Calculations on scission of SiHCH₃* into SiCH₃* and H* on the (100) face of the δ phase of Ni₂Si terminated by Ni (axes b < a < c) with RPBE//rev-vdW-DF2 (remark: not checked against measurements) yield a reaction energy (each species adsorbed separately) of -0.04 eV.
With RPBE//r²SCAN+rVV10, we obtain for the etch step ClF3(g) → ClF (near the surface, with no covalent bond to it) + F (on 1 Hf) + F (on 1 O) (ClF3 breaking its Cl-F bond) on amorphous HfO₂ with an unpassivated surface (periodic surface cell, 1.19 nm² in area) (remark: not checked against measurements; one patch of a glass that a learned potential made) a reaction energy (from the separated reactants to the product) of -1.64 eV.
Calculations on the reaction C5H13O2Si* + H2O → C5H14O2Si + OH* at a full inhibitor layer of trimethoxy(propyl)silane (bound by Si(nPr)(OMe)3 → SiC5H13O2* + CH2O* + ½ H2; 2.0 per nm²) on clean (110) surface of tungsten (1.48 nm² of surface per supercell) with optB88-vdW//r²SCAN+rVV10 (remark: r2SCAN+rVV10 missed its lab check on layers' densities and losses; the reference surface relaxed to a lower form) yield a reaction energy (from the separated reactants to the separated products) of 0.79 eV.
With rev-vdW-DF2, we obtain for surface decomposition of CNH* to CN* + H* on the Al termination of Al₃Ta(110) (remark: not checked against measurements) a reaction energy (each species adsorbed separately) of 0.03 eV.
With rev-vdW-DF2, we obtain for the reaction SiHF3* → SiHF2* + F* on Ni/Si-terminated NiSi(111) (remark: not checked against measurements) a reaction energy (each species adsorbed separately) of -0.89 eV.
With RPBE//rev-vdW-DF2, we obtain for the reaction AlCpCl* → AlCl* + (Cp)* on Al/Rh-terminated RhAl(110) (remark: this method puts whole depositions too far uphill) a reaction energy (each species adsorbed separately) of -0.11 eV.
Calculations on Ta(NH)F₅_ads → Ta(HF)NF₄_ads on TaN(101̄1) (ε phase, N surface termination) with optB88-vdW//rev-vdW-DF2 (remark: this method puts whole depositions too far uphill) yield a reaction energy (each species adsorbed separately) of 1.78 eV.
Calculations on SiHOC(CH₃)(CHC(CH₃)(O))(ads) → SiOC(CH₃)(CHC(CH₃)(O))(ads) + H(ads) on Ru(101̄5) with r²SCAN+rVV10//rev-vdW-DF2 (remark: not checked against measurements; a bond is so stretched that an adsorbate may be little more than its pieces) yield a reaction energy (each species adsorbed separately) of -0.73 eV.
With ωB97M-V//r²SCAN+rVV10, we obtain for the reaction MoOCl4 → MoOCl4* (with its Mo=O added across a bond of the surface's Si, which opens) on amorphous SiO₂ slab bearing 4.1 surface Si-CH₃ groups per nm² (1.45 nm² of surface per supercell) (remark: not checked against measurements; may include the release of crowding strain; one patch of a glass that a learned potential made; the slab may have a lower form) a reaction energy (from the separated reactants to the adsorbed products) of 0.44 eV.
Calculations on bond scission in CH₃OH* to give CH₃* and OH* on Rh(111) with a pre-existing CO adlayer of density 9.9 nm⁻² (slab area 1.01 × 10⁻¹⁴ cm² per cell) with optB88-vdW//rev-vdW-DF2 (remark: not checked against measurements) yield a reaction energy (each species adsorbed separately) of 0.60 eV.
Calculations on the etch step (*Ge)SiF3 + *Ge-F → *Ge + *Ge + SiF4(g) (SiF4 leaving, with a neighbour's F; once the site has reacted with 2 F2) on Si0.5Ge0.5(100)-(2×1), with one F on each dimer atom (at a site where one Si atom starts bonded to F at 1.56, F at 1.59, F at 1.59, Ge at 2.36 Å, 1.22 nm² cell) with r²SCAN+rVV10 (remark: this method missed its lab check on desorption; one random arrangement of the alloy) yield a reaction energy (to the separated products) of -0.21 eV and a desorption energy of the gaseous product of 0.51 eV.
With r²SCAN+rVV10//rev-vdW-DF2, we obtain for the surface reaction AlH₃Cl* + CoCl* ⟶ AlH₂Cl* + CoHCl* on the Al/Co-terminated CoAl(110) slab (remark: this method puts whole depositions too far uphill; the energy of spin polarization is rev-vdW-DF2's; the program warned about an electronic state; the slab's lower magnetic state isn't used) a reaction energy (each species adsorbed separately) of -0.64 eV.
With rev-vdW-DF2, we obtain for the reaction Ti(cyclo[CCHCHCHCH])(N(CH3)2)3* → Ti(N(CH3)2)3* + cyclo[CCHCHCHCH]* on Si-terminated C54-TiSi2(111) (remark: this method puts whole depositions too far uphill; the surface itself rearranges) a reaction energy (each species adsorbed separately) of -0.19 eV.
Calculations on the surface reaction Al(N(CH₃)₂)Cl₂(ads) → Al(N(CH₃)₂)Cl(ads) + Cl(ads) on Al₃Sc(111) with Al/Sc termination with RPBE//rev-vdW-DF2 (remark: this method puts whole depositions too far uphill) yield a reaction energy (each species adsorbed separately) of -0.10 eV.
Calculations on the reaction O-H* + Hf(NMe2)4 → O-Hf(NMe2)3* + HNMe2 (Hf(NMe2)4 = tetrakis(dimethylamido)hafnium) at a full inhibitor layer of bis(dimethylamino)dimethylsilane (bound by SiMe2(NMe2)2 + H* → SiC4H12N* + C2H7N; 2.0 per nm²), less one molecule per cell, on β-Si3N4(0001) with 6.0 OH and 6.0 NH per nm² (1.50 nm² cell) with rev-vdW-DF2//r²SCAN+rVV10 (remark: not checked against measurements; the separated products may be too high; the slab has a lower form) yield a reaction energy (from the separated reactants to the separated products) of -1.48 eV.
With rev-vdW-DF2, we obtain for the reaction Mo((CH3)3CN)2(N(CH3)2)2* + H* → Mo((CH3)3CN)2(N(CH3)2)* + HN(CH3)2* on Si-terminated Mo3Si(110) (remark: this method puts whole depositions too far uphill) a reaction energy (each species adsorbed separately) of -0.98 eV.
Calculations on the reaction RuCp2 → C10H9Ru* + H* (by C-H scission, on the surface's metal atoms; RuCp2 = bis(cyclopentadienyl)ruthenium) on TiN (100), bare (1.16 nm² of surface per supercell) with RPBE//r²SCAN+rVV10 (remark: not checked against measurements; a structure isn't fully relaxed) yield a reaction energy (from the separated reactants to the adsorbed products) of 2.10 eV.
Calculations on NH₃* → NH₂* + H* on Ir(111) precovered with 5.8 NH/nm² (slab area 1.03 × 10⁻¹⁴ cm² per cell) with rev-vdW-DF2 (remark: not checked against measurements) yield a reaction energy (each species adsorbed separately) of 0.32 eV.
Calculations on the reaction MoCl5 → MoCl4* + Cl* at a full inhibitor layer of acetic acid (bound by AcOH + OH* → C2H3O2* + H2O; 5.7 per nm²) on (0001) surface of wurtzite CoO bearing 5.7 bridging OH groups per square nanometre, representing cobalt native oxide (1.40 nm² of surface per supercell) with HSE06-D3(BJ)//r²SCAN+rVV10 (remark: not checked against measurements; a surface atom is drawn up, over an unknown barrier; its electronic state is in doubt) yield a reaction energy (from the separated reactants to the adsorbed products) of -0.77 eV.
With RPBE//rev-vdW-DF2, we obtain for BH₃(a) → BH₂(a) + H(a) on the Mo(110) surface with a preadsorbed fluorine density of 10.7 atoms/nm² (slab area 1.12 × 10⁻¹⁴ cm² per cell) (remark: not checked against measurements; the layer rearranges into a higher form than its reference, and a lower one may exist; the layer has a lower arrangement that the search missed) a reaction energy (each species adsorbed separately) of -0.33 eV.
Calculations on the reaction Si-N + HF → Si-F + H-N of one molecule with one Si-N bond in amorphous silicon nitride with excess silicon and 13 at.% incorporated H (SiN:H, simulated as Si₅₂N₅₆H₁₆) (3 typical bonds, averaged) with rev-vdW-DF2 on r²SCAN+rVV10 geometries (remark: the same calculation in r2SCAN+rVV10 missed its lab check on reaction energies; the glass is a bond-switching model; many such bonds gave no path; at some sites the attacked bond doesn't fully break) yield a reaction energy (from the free gas and the empty glass, negative if favourable) of 0.64 eV.
With rev-vdW-DF2, we obtain for the reaction Al(CH3)2* + IrF6* → Al(CH3)2F* + IrF5* on Al/Ir-terminated IrAl(110) (remark: this method puts whole depositions too far uphill; the surface itself rearranges) a reaction energy (each species adsorbed separately) of -3.12 eV.
Calculations on the reaction SiMe3(NMe2) → SiMe3* + NMe2* (SiMe3(NMe2) = (dimethylamino)trimethylsilane) on bare Co(0001) (0.84 nm² cell) with RPBE//r²SCAN+rVV10 (remark: not checked against measurements) yield a reaction energy (from the separated reactants to the adsorbed products) of 0.86 eV.
With r²SCAN+rVV10, we obtain for the reaction Si-CH3 + HCl → Si-Cl + CH4 of one molecule with one Si-CH3 bond in hydrogenated amorphous silicon carbide (a-SiC:H, 42 at.% H, Si₄₀C₄₄H₆₀ cell) (at one 1.88 Å bond picked for a low transition state and as typical, with the attacked Si bonded to 4 C, and the leaving C to 3 H and 1 Si at angles of 106°, 108° and 120° to the bond) (remark: this method missed its lab check on reaction energies; the glass is a bond-switching model) a reaction energy (from the free gas and the empty glass, with the by-product removed to the gas, negative if favourable) of -1.29 eV.
Calculations on the reaction Mo(HCl)(NH)Cl4* → Mo(NH)Cl4* + HCl* on Mo/N-terminated β-Mo2N(001) with rev-vdW-DF2 (remark: this method puts whole depositions too far uphill) yield a reaction energy (each species adsorbed separately) of -1.64 eV.
With r²SCAN+rVV10, we obtain for the etch step (*Ge)(*Si)(*SiH)SiH + F2(g) → (*Ge)(*SiH)SiHF + *SiF (F2 breaking the Si-Si back bond; Ge in place of one of the site's Si neighbours) on dimer-reconstructed Si(100)-(2×1) surface with each dimer atom capped by one H (periodic surface cell, 1.18 nm² in area) (remark: not checked against measurements) a reaction energy (from the separated reactants to the product) of -6.97 eV.
With optB88-vdW//r²SCAN+rVV10, we obtain for the reaction RuCpEt(CO)2 → C9H9O2Ru* + H* (by C-H scission; RuCpEt(CO)2 = dicarbonyl(cyclopentadienyl)(ethyl)ruthenium) on clean (111) surface of copper (0.88 nm² of surface per supercell) (remark: not checked against measurements) a reaction energy (from the separated reactants to the adsorbed products) of -0.13 eV.
Calculations on the reaction SiClF3* → SiF3* + Cl* on Mo/Si-terminated tetragonal MoSi2(110) with optB88-vdW//rev-vdW-DF2 (remark: not checked against measurements) yield a reaction energy (each species adsorbed separately) of -1.25 eV.
With rev-vdW-DF2, we obtain for the reaction Ru(acac)(CO)2* → Ru(CO)2* + acac* on Ru/Si-terminated CsCl-type RuSi(110) (acac: acetylacetonate) (remark: this method puts whole depositions too far uphill) a reaction energy (each species adsorbed separately) of 0.44 eV.
With optB88-vdW//rev-vdW-DF2, we obtain for Al(C₂H₅)I_ad → Al(C₂H₅)_ad + I_ad on Al-terminated γ-TiAl (110) (remark: this method puts whole depositions too far uphill) a reaction energy (each species adsorbed separately) of 0.04 eV.
Calculations on the reaction Co(NO)* → Co* + NO* on Si-terminated CoSi2(111) precovered with 2.7 Co per nm² (slab area 1.12 × 10⁻¹⁴ cm² per cell) with optB88-vdW//rev-vdW-DF2 (remark: this method puts whole depositions too far uphill; the program warned about an electronic state) yield a reaction energy (each species adsorbed separately) of -0.09 eV.
Calculations on the reaction Ru(tmm)(CO)3 → Ru(tmm)(CO)2* + CO (Ru(tmm)(CO)3 = tricarbonyl(trimethylenemethane)ruthenium) at a full inhibitor layer of ethanol (bound by EtOH + OH* → C2H5O* + H2O; 4.1 per nm²), less one molecule per cell, on non-crystalline TiO₂ with 4.1 surface OH groups per square nanometer (1.46 nm² of surface per supercell) with HSE06-D3(BJ)//r²SCAN+rVV10 (remark: not checked against measurements; one patch of a glass that a learned potential made) yield a reaction energy (from the separated reactants to the adsorbed products) of 0.67 eV and a reaction energy (from the separated reactants to the separated products) of 0.94 eV.